First-principles data

interstitial Cu near the interface of amorphous Al2O3 on amorphous InGaZn4O7 (1.8 Å into the amorphous Al2O3 from interface 1, bonded to 4 O at charge +3, bonded to 4 O at charge +1) was studied in HISS (remark: one site in one model; the glass itself may hold the carrier; not converged with the cell's size; the same calculation in HSE06 missed its lab check), where its transition level above valence band of amorphous InGaZn4O7 (+3/+2) equals 0.49 eV.
N on O's site near the interface of amorphous HfO2 on amorphous InGaZn4O7 (2.8 Å into the amorphous HfO2 from interface 2, at a site bonded to 3 Hf + 1 Zn) was studied in HISS (remark: one site in one model; a metastable level in HSE06; not converged with the cell's size; the same calculation in HSE06 missed its lab check), where its transition level above valence band of amorphous InGaZn4O7 (0/-1) equals 2.25 eV.